DFT results

Calculations on the (001) face of SrPt₄Ga₂ intermetallic in P4₂/mnm (film thickness 6.0 Å) with DFT (r2SCAN) yield a density of states N(E) averaged over approximately E_F ± 0.2 eV of 0.511 states/eV per atom.